Relaxed structures from a DFT study of ZrCp(NMe2)3 adsorbed on hydroxylated rutile SnO2(110), with 4.7 terminal OH and 4.7 bridging OH per nm²

They can include metastable forms and reference structures, such as a clean host or a free molecule. Learned potentials proposed many of the starting structures, and made any amorphous part.

A slab (C11H47N3O108Sn48Zr), relaxed in r2SCAN+rVV10 with the first 90 atoms held:
218
Lattice="11.7086 0 0 4.0184 10.9974 0 0 0 39" pbc="T T F"
H 0.828 0.143 5.003
H 3.453 1.976 5.006
H 6.062 3.806 5
H 8.692 5.643 5.003
H 11.317 7.475 5.007
H 13.927 9.304 5.001
O 2.922 1.295 5.444
O 5.537 3.125 5.444
O 8.164 4.962 5.444
O 10.786 6.794 5.445
O 13.402 8.622 5.445
O 4.319 10.459 5.444
H 6.565 1.755 5.693
H 9.187 3.588 5.692
H 11.807 5.422 5.694
H 2.718 7.256 5.695
H 5.341 9.089 5.694
H 7.963 10.921 5.693
O 7.095 1.01 6.107
O 9.716 2.843 6.107
O 12.337 4.676 6.109
O 3.249 6.51 6.108
O 5.871 8.343 6.108
O 8.492 10.176 6.108
O 9.669 0.12 7.24
O 12.29 1.953 7.241
O 3.202 3.786 7.242
O 5.824 5.619 7.24
O 8.445 7.452 7.241
O 11.066 9.284 7.242
Sn 2.659 1.777 7.392
Sn 5.279 3.61 7.392
Sn 7.901 5.443 7.391
Sn 10.522 7.275 7.392
Sn 13.143 9.109 7.392
Sn 4.056 10.942 7.392
Sn 8.5 1.793 7.465
Sn 11.122 3.626 7.466
Sn 2.034 5.459 7.466
Sn 4.655 7.292 7.465
Sn 7.277 9.125 7.465
Sn 9.898 10.958 7.466
O 4.719 1.633 7.638
O 7.339 3.466 7.635
O 9.961 5.299 7.638
O 12.582 7.132 7.638
O 3.494 8.965 7.635
O 6.116 10.798 7.637
O 7.262 0.776 8.745
O 9.883 2.609 8.745
O 12.504 4.442 8.746
O 3.417 6.274 8.745
O 6.038 8.107 8.745
O 8.659 9.94 8.746
O 11.658 0.071 9.449
O 2.571 1.904 9.449
O 5.192 3.738 9.449
O 7.813 5.571 9.449
O 10.434 7.403 9.45
O 13.056 9.236 9.45
Sn 1.314 0.911 10.747
O 5.114 1.058 10.712
Sn 3.936 2.744 10.747
O 7.735 2.891 10.712
Sn 6.556 4.577 10.747
O 10.356 4.724 10.713
Sn 9.178 6.41 10.747
O 12.977 6.557 10.713
Sn 11.799 8.243 10.747
O 3.89 8.39 10.713
Sn 14.42 10.076 10.748
O 6.511 10.223 10.714
Sn 7.173 0.904 10.802
Sn 9.794 2.737 10.802
Sn 12.415 4.57 10.802
Sn 3.328 6.403 10.802
Sn 5.949 8.236 10.802
Sn 8.57 10.069 10.803
O 9.226 0.759 10.857
O 11.847 2.592 10.857
O 2.76 4.425 10.857
O 5.381 6.258 10.858
O 8.002 8.091 10.858
O 10.623 9.924 10.857
O 2.657 1.782 12.054
O 5.278 3.615 12.054
O 7.899 5.448 12.054
O 10.52 7.28 12.055
O 13.141 9.114 12.055
O 4.054 10.947 12.054
O 9.744 2.81 12.849
O 12.363 4.642 12.849
O 3.277 6.476 12.847
O 5.9 8.309 12.849
O 7.121 0.974 12.851
O 8.522 10.142 12.852
O 9.643 0.165 14.046
O 12.262 1.998 14.043
O 3.175 3.831 14.043
O 5.798 5.665 14.045
O 8.419 7.496 14.047
O 11.038 9.329 14.049
Sn 11.695 0.02 14.098
Sn 2.607 1.853 14.098
Sn 5.229 3.686 14.098
Sn 7.85 5.519 14.1
Sn 10.471 7.351 14.1
Sn 13.091 9.185 14.099
Sn 5.843 0.013 14.165
O 4.666 1.7 14.191
Sn 8.466 1.845 14.153
O 7.288 3.532 14.194
Sn 11.087 3.678 14.157
O 9.909 5.364 14.195
Sn 13.707 5.511 14.151
O 12.53 7.197 14.196
Sn 4.621 7.346 14.153
O 3.442 9.03 14.191
Sn 7.245 9.179 14.156
O 6.064 10.863 14.194
O 3.365 6.344 15.448
O 7.218 0.849 15.455
O 9.831 2.683 15.456
O 12.452 4.52 15.457
O 5.989 8.183 15.453
O 8.606 10.009 15.464
O 11.608 0.148 16.155
O 2.511 1.984 16.151
O 5.141 3.818 16.154
O 7.762 5.648 16.161
O 10.383 7.475 16.16
O 13 9.314 16.157
O 5.064 1.123 17.228
O 3.829 8.45 17.239
O 7.686 2.956 17.276
O 10.304 4.786 17.276
O 12.931 6.621 17.284
O 6.464 10.285 17.287
Sn 1.28 0.961 17.436
Sn 3.904 2.791 17.424
Sn 6.522 4.626 17.437
Sn 9.143 6.461 17.439
Sn 11.767 8.294 17.435
Sn 14.386 10.127 17.431
Sn 7.119 0.977 17.511
Sn 9.745 2.808 17.512
Sn 12.367 4.642 17.514
Sn 3.281 6.473 17.499
Sn 5.897 8.31 17.505
Sn 8.52 10.146 17.532
O 9.196 0.802 17.673
O 11.821 2.634 17.671
O 2.736 4.469 17.67
O 5.356 6.299 17.657
O 7.974 8.136 17.692
O 10.599 9.962 17.667
O 2.694 1.735 18.776
O 5.306 3.573 18.794
O 7.929 5.409 18.802
O 10.562 7.235 18.795
O 13.173 9.079 18.799
O 4.081 10.904 18.794
H 3.233 0.986 19.195
H 5.841 2.819 19.195
H 8.459 4.663 19.212
H 11.093 6.486 19.205
H 13.704 8.335 19.207
H 4.621 10.145 19.185
O 5.52 8.752 19.444
O 6.814 1.442 19.459
O 9.492 3.283 19.469
O 12.1 5.112 19.468
O 3.067 6.981 19.458
O 8.326 10.745 19.451
H 4.855 8.113 19.749
H 6.179 0.798 19.816
H 8.962 2.601 19.906
H 11.549 4.436 19.889
H 2.578 6.299 19.938
H 8.053 10.108 20.155
H 8.817 7.758 20.465
H 0.945 2.177 20.637
H 7.139 7.523 20.939
H 3.343 2.279 20.977
H 10.075 9.595 21.245
C 8.117 7.821 21.306
H 3.603 9.652 21.368
H 11.66 1.092 21.615
C 0.828 1.738 21.639
H 5.066 7.419 21.722
N 8.087 9.173 21.852
N 2.01 1.001 22.025
C 3.188 1.855 21.976
H 8.457 7.09 22.058
H 4.093 1.303 22.25
C 9.454 9.589 22.152
H 12.339 2.569 22.334
C 4.073 9.332 22.287
C 4.848 8.167 22.467
H 9.479 10.589 22.59
H 3.098 2.699 22.678
Zr 6.466 10.148 22.83
H 9.934 8.902 22.865
C 4.019 10.014 23.527
H 15.221 10.949 23.716
C 5.28 8.13 23.814
H 5.9 7.364 24.258
C 4.758 9.268 24.472
N 7.441 10.775 24.533
H 2.61 1.697 24.729
H 8.267 8.85 24.724
C 3.15 0.956 25.32
C 8.104 9.755 25.317
H 4.916 9.532 25.508
H 4.079 1.42 25.683
H 9.09 10.095 25.666
H 2.541 0.723 26.209
H 7.521 9.473 26.21

A slab (C11H47N3O108Sn48Zr), relaxed in r2SCAN+rVV10 with the first 90 atoms held:
218
Lattice="11.7086 0 0 4.0184 10.9974 0 0 0 39" pbc="T T F"
H 0.828 0.143 5.003
H 3.453 1.976 5.006
H 6.062 3.806 5
H 8.692 5.643 5.003
H 11.317 7.475 5.007
H 13.927 9.304 5.001
O 2.922 1.295 5.444
O 5.537 3.125 5.444
O 8.164 4.962 5.444
O 10.786 6.794 5.445
O 13.402 8.622 5.445
O 4.319 10.459 5.444
H 6.565 1.755 5.693
H 9.187 3.588 5.692
H 11.807 5.422 5.694
H 2.718 7.256 5.695
H 5.341 9.089 5.694
H 7.963 10.921 5.693
O 7.095 1.01 6.107
O 9.716 2.843 6.107
O 12.337 4.676 6.109
O 3.249 6.51 6.108
O 5.871 8.343 6.108
O 8.492 10.176 6.108
O 9.669 0.12 7.24
O 12.29 1.953 7.241
O 3.202 3.786 7.242
O 5.824 5.619 7.24
O 8.445 7.452 7.241
O 11.066 9.284 7.242
Sn 2.659 1.777 7.392
Sn 5.279 3.61 7.392
Sn 7.901 5.443 7.391
Sn 10.522 7.275 7.392
Sn 13.143 9.109 7.392
Sn 4.056 10.942 7.392
Sn 8.5 1.793 7.465
Sn 11.122 3.626 7.466
Sn 2.034 5.459 7.466
Sn 4.655 7.292 7.465
Sn 7.277 9.125 7.465
Sn 9.898 10.958 7.466
O 4.719 1.633 7.638
O 7.339 3.466 7.635
O 9.961 5.299 7.638
O 12.582 7.132 7.638
O 3.494 8.965 7.635
O 6.116 10.798 7.637
O 7.262 0.776 8.745
O 9.883 2.609 8.745
O 12.504 4.442 8.746
O 3.417 6.274 8.745
O 6.038 8.107 8.745
O 8.659 9.94 8.746
O 11.658 0.071 9.449
O 2.571 1.904 9.449
O 5.192 3.738 9.449
O 7.813 5.571 9.449
O 10.434 7.403 9.45
O 13.056 9.236 9.45
Sn 1.314 0.911 10.747
O 5.114 1.058 10.712
Sn 3.936 2.744 10.747
O 7.735 2.891 10.712
Sn 6.556 4.577 10.747
O 10.356 4.724 10.713
Sn 9.178 6.41 10.747
O 12.977 6.557 10.713
Sn 11.799 8.243 10.747
O 3.89 8.39 10.713
Sn 14.42 10.076 10.748
O 6.511 10.223 10.714
Sn 7.173 0.904 10.802
Sn 9.794 2.737 10.802
Sn 12.415 4.57 10.802
Sn 3.328 6.403 10.802
Sn 5.949 8.236 10.802
Sn 8.57 10.069 10.803
O 9.226 0.759 10.857
O 11.847 2.592 10.857
O 2.76 4.425 10.857
O 5.381 6.258 10.858
O 8.002 8.091 10.858
O 10.623 9.924 10.857
O 2.657 1.782 12.054
O 5.278 3.615 12.054
O 7.899 5.448 12.054
O 10.52 7.28 12.055
O 13.141 9.114 12.055
O 4.054 10.947 12.054
O 12.357 4.644 12.847
O 3.271 6.481 12.845
O 5.894 8.315 12.843
O 8.53 10.136 12.848
O 7.131 0.969 12.852
O 9.748 2.798 12.853
O 9.641 0.164 14.048
O 3.172 3.833 14.027
O 5.795 5.669 14.025
Sn 11.695 0.022 14.095
Sn 2.615 1.858 14.105
O 12.266 2.001 14.062
Sn 5.23 3.685 14.096
Sn 7.842 5.513 14.11
Sn 4.62 7.343 14.149
Sn 10.467 7.349 14.097
O 8.412 7.493 14.059
Sn 7.241 9.181 14.14
Sn 13.093 9.183 14.099
O 11.039 9.329 14.053
Sn 5.854 0.019 14.16
O 4.67 1.693 14.175
Sn 8.462 1.842 14.165
O 7.292 3.527 14.177
Sn 11.081 3.678 14.157
O 9.901 5.363 14.193
Sn 13.706 5.51 14.15
O 12.527 7.198 14.195
O 3.442 9.032 14.193
O 6.064 10.868 14.194
O 12.445 4.52 15.446
O 3.362 6.353 15.449
O 5.983 8.195 15.441
O 8.605 10.025 15.442
O 7.209 0.86 15.485
O 9.819 2.682 15.466
O 11.602 0.154 16.149
O 5.157 3.796 16.118
O 2.57 1.983 16.168
O 7.737 5.598 16.176
O 10.372 7.472 16.151
O 13.002 9.323 16.157
O 10.298 4.789 17.24
O 12.927 6.63 17.268
O 3.832 8.454 17.275
O 6.468 10.29 17.26
Sn 1.295 0.976 17.405
O 5.092 1.108 17.355
O 7.686 2.918 17.391
Sn 9.123 6.449 17.421
Sn 11.763 8.284 17.419
Sn 14.393 10.124 17.428
Sn 3.942 2.829 17.481
Sn 9.747 2.813 17.522
Sn 6.477 4.602 17.497
Sn 12.354 4.652 17.5
Sn 3.285 6.463 17.507
Sn 5.896 8.315 17.491
Sn 8.521 10.133 17.479
Sn 7.131 0.965 17.573
O 2.696 4.478 17.646
O 5.353 6.336 17.649
O 7.972 8.135 17.649
O 9.209 0.798 17.732
O 11.82 2.632 17.657
O 10.594 9.946 17.654
O 5.249 3.649 18.748
O 2.666 1.74 18.799
O 7.929 5.43 18.812
O 10.539 7.243 18.783
O 13.173 9.069 18.798
O 4.124 10.887 18.764
H 3.186 0.986 19.186
H 8.48 4.691 19.21
H 11.07 6.496 19.194
H 13.708 8.308 19.181
H 4.662 10.138 19.167
O 9.57 3.403 19.456
O 12.06 5.108 19.457
O 3.003 6.944 19.466
O 5.658 8.795 19.458
O 8.258 10.569 19.458
H 6.044 0.431 19.705
O 6.865 0.962 19.667
H 11.42 4.466 19.805
H 2.439 6.272 19.876
H 5.115 8.116 19.882
H 7.715 9.874 19.858
H 9.233 2.727 20.077
H 5.864 2.801 20.314
H 10.406 9.385 20.329
H 9.738 0.08 20.422
H 10.949 1.352 20.55
H 3.735 3.34 20.863
H 5.533 4.928 21.044
C 10.213 0.772 21.116
H 4.038 1.619 21.164
N 5.741 2.845 21.336
H 7.176 4.384 21.436
H 12.824 9.251 21.434
C 10.646 9.633 21.35
C 4.286 2.631 21.486
N 9.226 1.65 21.73
C 6.118 4.237 21.66
H 10.529 3.303 21.788
H 10.763 0.191 21.872
C 11.921 9.562 21.934
Zr 7.244 1.11 21.992
H 8.674 10.247 22.193
C 9.735 10.095 22.332
C 9.907 2.709 22.468
H 3.974 2.751 22.522
H 5.955 4.449 22.713
H 9.188 3.371 22.95
H 10.573 2.293 23.237
C 11.806 9.952 23.29
C 10.453 10.271 23.541
N 7.08 2.114 23.83
H 5.157 2.975 23.912
H 12.61 9.984 24.009
H 8.944 1.242 24.339
H 10.041 10.601 24.483
C 5.971 2.678 24.562
C 8.083 1.718 24.806
H 6.279 3.563 25.139
H 5.563 1.957 25.292
H 8.453 2.595 25.356
H 7.674 1.016 25.552

A slab (C11H47N3O108Sn48Zr), relaxed in r2SCAN+rVV10 with the first 90 atoms held:
218
Lattice="11.7086 0 0 4.0184 10.9974 0 0 0 39" pbc="T T F"
H 0.828 0.143 5.003
H 3.453 1.976 5.006
H 6.062 3.806 5
H 8.692 5.643 5.003
H 11.317 7.475 5.007
H 13.927 9.304 5.001
O 2.922 1.295 5.444
O 5.537 3.125 5.444
O 8.164 4.962 5.444
O 10.786 6.794 5.445
O 13.402 8.622 5.445
O 4.319 10.459 5.444
H 6.565 1.755 5.693
H 9.187 3.588 5.692
H 11.807 5.422 5.694
H 2.718 7.256 5.695
H 5.341 9.089 5.694
H 7.963 10.921 5.693
O 7.095 1.01 6.107
O 9.716 2.843 6.107
O 12.337 4.676 6.109
O 3.249 6.51 6.108
O 5.871 8.343 6.108
O 8.492 10.176 6.108
O 9.669 0.12 7.24
O 12.29 1.953 7.241
O 3.202 3.786 7.242
O 5.824 5.619 7.24
O 8.445 7.452 7.241
O 11.066 9.284 7.242
Sn 2.659 1.777 7.392
Sn 5.279 3.61 7.392
Sn 7.901 5.443 7.391
Sn 10.522 7.275 7.392
Sn 13.143 9.109 7.392
Sn 4.056 10.942 7.392
Sn 8.5 1.793 7.465
Sn 11.122 3.626 7.466
Sn 2.034 5.459 7.466
Sn 4.655 7.292 7.465
Sn 7.277 9.125 7.465
Sn 9.898 10.958 7.466
O 4.719 1.633 7.638
O 7.339 3.466 7.635
O 9.961 5.299 7.638
O 12.582 7.132 7.638
O 3.494 8.965 7.635
O 6.116 10.798 7.637
O 7.262 0.776 8.745
O 9.883 2.609 8.745
O 12.504 4.442 8.746
O 3.417 6.274 8.745
O 6.038 8.107 8.745
O 8.659 9.94 8.746
O 11.658 0.071 9.449
O 2.571 1.904 9.449
O 5.192 3.738 9.449
O 7.813 5.571 9.449
O 10.434 7.403 9.45
O 13.056 9.236 9.45
Sn 1.314 0.911 10.747
O 5.114 1.058 10.712
Sn 3.936 2.744 10.747
O 7.735 2.891 10.712
Sn 6.556 4.577 10.747
O 10.356 4.724 10.713
Sn 9.178 6.41 10.747
O 12.977 6.557 10.713
Sn 11.799 8.243 10.747
O 3.89 8.39 10.713
Sn 14.42 10.076 10.748
O 6.511 10.223 10.714
Sn 7.173 0.904 10.802
Sn 9.794 2.737 10.802
Sn 12.415 4.57 10.802
Sn 3.328 6.403 10.802
Sn 5.949 8.236 10.802
Sn 8.57 10.069 10.803
O 9.226 0.759 10.857
O 11.847 2.592 10.857
O 2.76 4.425 10.857
O 5.381 6.258 10.858
O 8.002 8.091 10.858
O 10.623 9.924 10.857
O 2.657 1.782 12.054
O 5.278 3.615 12.054
O 7.899 5.448 12.054
O 10.52 7.28 12.055
O 13.141 9.114 12.055
O 4.054 10.947 12.054
O 3.276 6.475 12.85
O 5.896 8.308 12.848
O 8.524 10.146 12.85
O 7.126 0.98 12.855
O 9.742 2.806 12.856
O 12.363 4.639 12.851
O 3.177 3.831 14.05
O 5.795 5.663 14.047
O 8.417 7.499 14.048
Sn 11.693 0.02 14.098
O 9.64 0.164 14.051
Sn 2.607 1.853 14.095
O 12.261 1.998 14.054
Sn 5.229 3.686 14.099
Sn 7.85 5.519 14.095
Sn 10.471 7.353 14.097
Sn 7.241 9.179 14.144
Sn 13.093 9.184 14.1
O 11.041 9.332 14.05
Sn 5.853 0.019 14.159
O 4.667 1.7 14.2
Sn 8.464 1.845 14.169
O 7.286 3.532 14.203
Sn 11.082 3.678 14.163
O 9.909 5.367 14.193
Sn 13.707 5.51 14.153
O 12.53 7.198 14.198
Sn 4.619 7.343 14.153
O 3.442 9.03 14.197
O 6.062 10.864 14.195
O 5.986 8.184 15.45
O 8.608 10.02 15.445
O 7.207 0.859 15.482
O 9.823 2.683 15.472
O 12.458 4.512 15.456
O 3.366 6.347 15.456
O 11.597 0.149 16.158
O 2.523 1.977 16.156
O 5.145 3.811 16.163
O 7.763 5.64 16.15
O 10.383 7.488 16.154
O 13.004 9.317 16.163
O 10.308 4.792 17.233
O 5.066 1.125 17.303
O 7.674 2.945 17.333
O 12.929 6.621 17.274
O 3.838 8.451 17.277
O 6.461 10.286 17.259
Sn 1.281 0.962 17.425
Sn 3.898 2.796 17.432
Sn 6.529 4.634 17.432
Sn 9.149 6.461 17.425
Sn 11.767 8.292 17.435
Sn 14.387 10.126 17.44
Sn 9.743 2.818 17.532
Sn 12.361 4.644 17.51
Sn 3.279 6.473 17.51
Sn 5.901 8.308 17.501
Sn 8.521 10.133 17.482
Sn 7.123 0.977 17.561
O 9.2 0.806 17.714
O 11.821 2.63 17.673
O 2.728 4.466 17.672
O 5.357 6.303 17.668
O 7.976 8.132 17.653
O 10.596 9.963 17.672
O 2.683 1.743 18.799
O 5.277 3.62 18.792
O 7.941 5.418 18.779
O 10.552 7.244 18.795
O 13.174 9.07 18.804
O 4.111 10.889 18.786
H 3.209 0.987 19.188
H 8.488 4.666 19.188
H 11.085 6.492 19.198
H 13.706 8.321 19.209
H 4.646 10.139 19.192
H 5.754 2.942 19.331
O 9.519 3.415 19.445
O 8.252 10.594 19.435
O 12.069 5.114 19.459
O 3.022 6.942 19.468
O 5.652 8.786 19.459
O 6.767 1.302 19.565
H 6.027 0.701 19.763
H 11.444 4.47 19.832
H 2.479 6.265 19.897
H 5.114 8.108 19.893
H 7.739 9.898 19.872
H 9.204 2.759 20.12
H 10.313 0.667 20.362
H 6.309 5.147 20.676
H 12.77 10.945 20.736
H 4.096 4.226 20.988
H 10.363 9.962 21.093
C 9.58 0.514 21.163
H 11.003 2.716 21.415
H 7.692 4.432 21.514
H 4.228 0.533 21.578
C 6.619 4.648 21.601
N 9.127 1.789 21.711
N 5.854 3.434 21.838
C 4.44 3.731 21.906
H 14.089 10.889 21.93
H 3.854 2.823 22.04
C 10.162 10.49 22.014
C 10.27 2.535 22.213
C 5.019 0.312 22.276
Zr 7.092 1.862 22.323
H 6.501 5.37 22.423
H 9.954 3.497 22.62
H 4.214 4.412 22.742
H 10.801 1.987 23.005
C 10.965 10.47 23.18
H 11.895 9.935 23.3
C 5.119 0.784 23.602
H 4.426 1.45 24.096
N 7.696 2.846 24.095
C 6.305 0.263 24.162
H 6.099 4.198 24.235
H 9.24 1.462 24.441
C 8.716 2.276 24.943
C 6.878 3.758 24.855
H 6.664 0.445 25.162
H 9.464 3.028 25.236
H 7.481 4.571 25.288
H 6.387 3.249 25.703
H 8.29 1.877 25.878
